Computed values

compound, symmetry, system, functional, remark, result
AgCo2Cu2, R-3m, +1.2% (0001) biaxial strain, PET-OMat-S (machine-learned potential), -, ΔE vs. the undeformed cell 3.216 meV atom⁻¹; average in-plane stress (tensile positive) 3.269 GPa
Sn5Si3, Cm, +2.25% shear strain between [010] and [001], optB88-vdW, -, ΔE vs. the undeformed cell 1.413 meV atom⁻¹; τ 0.679 GPa
Cl5Hf2SiSr2, Immm, +0.5% (010) biaxial strain, GGA-PBEsol, -, ΔE vs. the undeformed cell 0.106 meV atom⁻¹; average in-plane stress (tensile positive) 0.414 GPa
GeScBiTe4, I-4m2, +3% uniaxial strain along [001], PET-MAD-S 1.6 (machine-learned potential), -, ΔE vs. the undeformed cell 6.868 meV atom⁻¹; uniaxial stress σ (positive in tension) 2.170 GPa
CuRh2, I4/mcm, +1.5% (100) biaxial strain, MACE-MPA-0 (machine-learned potential), -, ΔE vs. the undeformed cell 0.006 meV atom⁻¹; average in-plane stress (tensile positive) -0.332 GPa
wurtzite GeSi, P63mc, +0.8% (10-10) biaxial strain, GGA-PBEsol, -, ΔE vs. the undeformed cell 1.600 meV atom⁻¹; average in-plane stress (tensile positive) 1.484 GPa
As2GaIn, P3m1, -1.5% (0001) biaxial strain, GGA-PBE, -, ΔE vs. the undeformed cell 4.716 meV atom⁻¹; average in-plane stress (tensile positive) -1.883 GPa
alpha-CK2O3, P63/mmc, [0001] axis strained uniaxially by +3%, GGA-PBE, -, ΔE vs. the undeformed cell 0.619 meV atom⁻¹; uniaxial stress σ (positive in tension) 0.555 GPa
CSi4Sn3, Pm, [100] axis strained uniaxially by +2.4%, MACE-MPA-0 (machine-learned potential), -, ΔE vs. the undeformed cell 1.977 meV atom⁻¹; uniaxial stress σ (positive in tension) 1.202 GPa
Ta2NbCrN4, P3m1, -1.5% biaxial strain in the (11-20) plane, SevenNet-0 (machine-learned potential), doubtful: it relaxed to a cell whose proportions differ from the given one's by over 8%, ΔE vs. the undeformed cell 3.725 meV atom⁻¹; average in-plane stress (tensile positive) -3.109 GPa
Fe2Mn2N, Pmma, [010] axis strained uniaxially by +1.5%, MACE-MPA-0 (machine-learned potential), -, ΔE vs. the undeformed cell 1.631 meV atom⁻¹; uniaxial stress σ (positive in tension) 3.318 GPa
WZ InP, -, "+2% biaxial strain in (0001), no Poisson relaxation", Vashishta (force field), -, ΔE vs. the undeformed cell 8.996 meV atom⁻¹; average in-plane stress (tensile positive) 2.651 GPa
Cd4Mg2S7Zn, R-3m, +2% (0001) biaxial strain, GGA-PBE, -, ΔE vs. the undeformed cell 6.431 meV atom⁻¹; average in-plane stress (tensile positive) 2.598 GPa
SnSi6C7, R3m, "+2% biaxial strain in the (11-20) plane, other dimensions held", MACE-MPA-0 (machine-learned potential), -, ΔE vs. the undeformed cell 13.72 meV atom⁻¹; average in-plane stress (tensile positive) 9.284 GPa
GeO8Si3, C2, [001] axis strained uniaxially by -1%, DFT-LDA, -, ΔE vs. the undeformed cell 0.243 meV atom⁻¹; uniaxial stress σ (positive in tension) -0.509 GPa
CoNi3Si8, P4/mmm, -1% (001) biaxial strain, PET-OMAD-S (machine-learned potential), -, ΔE vs. the undeformed cell 1.856 meV atom⁻¹; average in-plane stress (tensile positive) -2.304 GPa
HfN5Ti2V2, Immm, "[100], [001] shear strain component = +3%", GFN1-xTB (tight binding), -, ΔE vs. the undeformed cell 0.989 meV atom⁻¹; τ 1.303 GPa
CoFe4, Fmmm, "[100], [010] shear strain component = +2.25%", PET-OMat-S (machine-learned potential), -, ΔE vs. the undeformed cell 1.933 meV atom⁻¹; τ 2.379 GPa
MoS2Se6W3, P3m1, [1-100] axis strained uniaxially by -2%, PBE+D3(BJ), -, ΔE vs. the undeformed cell 5.102 meV atom⁻¹; uniaxial stress σ (positive in tension) -4.237 GPa
Se2Te2Ti5, C2/m, -3.6% (100) biaxial strain, PET-OMAD-S (machine-learned potential), -, ΔE vs. the undeformed cell 22.88 meV atom⁻¹; average in-plane stress (tensile positive) -5.793 GPa
MoReS4, -, "sheet, +1.5% biaxial strain in its plane", MACE-MPA-0 (machine-learned potential), -, ΔE vs. the undeformed cell 8.307 meV atom⁻¹; average in-plane stress (tensile positive) 2.824 N/m
Al5Ni, C2/m, +3% (001) biaxial strain, GGA-PBEsol, doubtful, ΔE vs. the undeformed cell 13.10 meV atom⁻¹
monoclinic WO3, P21/c, +1.8% shear strain between [100] and [010], PET-MAD-S 1.6 (machine-learned potential), -, ΔE vs. the undeformed cell 0.494 meV atom⁻¹; τ 0.678 GPa
GaS, -, "free-standing 2D crystal, biaxial in-plane strain ε = +1.2%", r2SCAN+D4, -, ΔE vs. the undeformed cell 2.517 meV atom⁻¹; average in-plane stress (tensile positive) 1.318 N/m
α-Ga2O3, R-3c, +1.5% axial strain along [1-100] at fixed cross-section, GGA-PBEsol, -, ΔE vs. the undeformed cell 2.365 meV atom⁻¹; uniaxial stress σ (positive in tension) 5.524 GPa
TiNbVN3, Imm2, +1.12% shear strain between [100] and [001], PET-OMat-S (machine-learned potential), -, ΔE vs. the undeformed cell 0.736 meV atom⁻¹; τ 2.059 GPa
HfO8TiZr2, C222, "[010], [100] shear strain component = +1.5%", rev-vdW-DF2, -, ΔE vs. the undeformed cell 0.203 meV atom⁻¹; τ 0.321 GPa
S2SeZn3, P3m1, +2.4% (11-20) biaxial strain, Stillinger-Weber (force field), -, ΔE vs. the undeformed cell 9.001 meV atom⁻¹; average in-plane stress (tensile positive) 2.829 GPa
InAlN2, P3m1, +3.6% shear strain between [1-100] and [0001], GGA-PBE, -, ΔE vs. the undeformed cell 3.215 meV atom⁻¹; τ 2.154 GPa
Ag5Cu2In3, Pm, "+3% biaxial strain in (001), no Poisson relaxation", MACE-MPA-0 (machine-learned potential), -, ΔE vs. the undeformed cell 12.21 meV atom⁻¹; average in-plane stress (tensile positive) 3.094 GPa
F8Mn3Zn, P-42m, [001] axis strained uniaxially by -1.2%, SevenNet-0 (machine-learned potential), -, ΔE vs. the undeformed cell 0.559 meV atom⁻¹; uniaxial stress σ (positive in tension) -1.244 GPa
InGaZnO4, R3m, "+1.5% uniaxial strain along [1-100], other dimensions held", GGA-PBE, -, ΔE vs. the undeformed cell 1.715 meV atom⁻¹; uniaxial stress σ (positive in tension) 3.346 GPa